Simulation summary

low-density a-InGaZnO<sub>4</sub> (ρ = 5.24 g/cm³), 10 O atoms (those within 4 Å of the defect) at an O vacancy holding one H (charge +1; as H on metal; the missing O was bonded to 2 In and 1 Ga; nearest metals Ga at 1.8 Å, In at 2.3 Å, In at 2.4 Å, Ga at 3.3 Å and In at 3.4 Å)
functional: r²SCAN
remark: not checked against measurements; a learned potential made the glass; without the cell's charged background, about 0.2 eV higher per unit of positive charge
average O 1s XPS binding-energy shift (initial-state approximation, referenced to the same atoms without the defect): 0.16 eV